Simulation summary

Task: estimate the GGA-PBEsol result for the Pd_C defect in cubic diamond (C) (defect charge +1, spin magnetic moment 1 μB) (remark: rough, as its spin state depends on the k-points).
Answer: Pd–C distance to the 4 nearest C neighbors 1.85 Å and spring constant along the Pd–C axis for each of the 4 nearest C atoms 26.3 eV/Å²